Computed values

[B3LYP] pyrope (Al2Mg3Si3O12) (remark: the highest of several): ωLO(Γ) = 1046 cm^-1